## Fm-3m Yb(111) on Cmcm TaB(010)
r²SCAN+rVV10 results
shortest nearest-neighbour distance across the interface: 2.99 Å

## Fm-3m HoTe(100) on Fddd TiSi2(111)
r²SCAN+rVV10 results
work per unit area to separate the interface into two free surfaces: 1.48 J m-2
shortest nearest-neighbour distance across the interface: 2.82 Å
contact potential: -1.43 eV

## W (110)/bixbyite-structured In₂O₃ (110)
r²SCAN+rVV10 results
remark: this method failed a lab check: a work of adhesion's change between two substrates
reversible work per unit area to separate the interface into two free surfaces: 2.49 J m-2
Wad (capped at 2γ_metal): 2.49 J m-2
contact angle: 111 degrees

## BP (110) (F-43m)/LaScO₃ (100) (Pnma) interface
r²SCAN+rVV10 results
work per unit area to separate the interface into two free surfaces: 1.94 J m-2
shortest nearest-neighbour distance across the interface: 1.46 Å
dipole-induced potential shift at the interface: 2.33 eV

## MoSi₂ (001) (I4/mmm)/BaZrN₂ (001) (P4/nmm) interface
r²SCAN+rVV10 results
remark: this method failed a lab check: work of separation
work per unit area to separate the interface into two free surfaces: 0.731 J m-2

## Sc₂O₃ (110) (Ia-3)/K₂SnCl₆ (110) (Fm-3m) junction, fit 2
r²SCAN+rVV10 with HSE06 band edges results
valence-band edge of the film above that of the substrate: 1.56 eV
conduction-band edge of the film above that of the substrate: 3.55 eV

## Ga₂O₃ (0001) (R-3c)/SrGeTeO₆ (0001) (P312) interface
r²SCAN+rVV10 results
work per unit area to separate the interface into two free surfaces: 1.10 J m-2
shortest nearest-neighbour distance across the interface: 1.96 Å
dipole-induced potential shift at the interface: 2.45 eV

## Fm-3m Au(111) on Cmc21 Al4CO4(110)
r²SCAN+rVV10 results
remark: this method failed a lab check: work of separation
work per unit area to separate the interface into two free surfaces: 0.732 J m-2

## Nb₅Si₃ (110) (I4/mcm)/ZrO₂ (100) (P4₂/nmc) interface, fit 2
r²SCAN+rVV10 results
remark: this method failed a lab check: work of separation
work per unit area to separate the interface into two free surfaces: 2.05 J m-2

## BaCdSbF in P4/nmm
HSE06 results
calculated Eg: 0.87 eV

## InP/In₀.₆₂₅Al₀.₃₇₅As₀.₄₃₇₅P₀.₅₆₂₅, pseudomorphic on In₀.₆₂₅Al₀.₃₇₅As₀.₄₃₇₅P₀.₅₆₂₅(001)
HSE06 with spin–orbit coupling results
conduction-band edge of the second layer above that of the first layer: 0.299 eV
calculated Eg(first layer): 1.40 eV
calculated Eg(second layer): 1.66 eV

## TaSe₃ (10-1) (P2₁/m) on a MgGeAs₂ (100) (I-42d) substrate
r²SCAN+rVV10 with HSE06 band edges results
remark: this method failed a lab check: a barrier's change between two metals on one substrate
n-type SBH: 0.789 eV
p-type SBH: 0.724 eV

## ZnS (100) (F-43m)/SrZnF₄ (001) (I4₁/a) junction
r²SCAN+rVV10 with HSE06 band edges results
valence-band edge of the film above that of the substrate: 4.67 eV
conduction-band edge of the film above that of the substrate: 0.421 eV

## P63/mmc MnTe(0001) on Pnma BaCu2S2(100), fit 3
r²SCAN+rVV10 with HSE06 band edges results
valence-band edge of the film above that of the substrate: 0.187 eV
conduction-band edge of the film above that of the substrate: -0.780 eV

## CuAlS₂ (110) (I-42d)/Si (100) (Fd-3m) junction, fit 4
r²SCAN+rVV10 with HSE06 band edges results
valence-band edge of the film above that of the substrate: -1.16 eV
conduction-band edge of the film above that of the substrate: 0.858 eV

## Ni (110) (Fm-3m)/SrY₂O₄ (100) (Pnma) interface, fit 3
r²SCAN+rVV10 results
shortest nearest-neighbour distance across the interface: 1.96 Å
dipole-induced potential shift at the interface: 2.38 eV

## Nb₂B₃ (010) (Cmcm)/CdS (10-10) (P6₃mc) interface
r²SCAN+rVV10 results
remark: this method failed a lab check: work of separation
work per unit area to separate the interface into two free surfaces: 1.76 J m-2

## NbGe₂ (10-10) (P6₂22)/CaHI (001) (P4/nmm) interface
r²SCAN+rVV10 results
shortest nearest-neighbour distance across the interface: 3.07 Å
dipole-induced potential shift at the interface: 0.399 eV

## P4/mmm TiAl(001) on P42/mnm Bi2MgO6(100), fit 3
r²SCAN+rVV10 results
shortest nearest-neighbour distance across the interface: 1.73 Å
dipole-induced potential shift at the interface: -1.08 eV

## BAs (111)A (F-43m)/BeS (111)B (F-43m) junction, fit 2
r²SCAN+rVV10 with HSE06 band edges results
valence-band edge of the film above that of the substrate: 2.97 eV
conduction-band edge of the film above that of the substrate: 0.642 eV

## P63/mmc Mg(0001) on 6H SiC(0001)B
r²SCAN+rVV10 results
remark: this method failed a lab check: work of separation
work per unit area to separate the interface into two free surfaces: 3.07 J m-2

## Ba₄As₂O (001) (I4/mmm)/Ge₄As₂Te₇ (0001) (R-3m) interface, fit 2
r²SCAN+rVV10 results
work per unit area to separate the interface into two free surfaces: 0.606 J m-2
shortest nearest-neighbour distance across the interface: 2.70 Å
dipole-induced potential shift at the interface: -1.39 eV

## Pt (111) (Fm-3m)/MoO₂ (10-1) (P2₁/c) interface
r²SCAN+rVV10 results
work per unit area to separate the interface into two free surfaces: 2.02 J m-2
shortest nearest-neighbour distance across the interface: 2.01 Å
contact potential: 1.03 eV

## CdS (110) (F-43m)/Rb₂Se (110) (Fm-3m) junction
r²SCAN+rVV10 with HSE06 band edges results
valence-band edge of the film above that of the substrate: -0.318 eV
conduction-band edge of the film above that of the substrate: -0.839 eV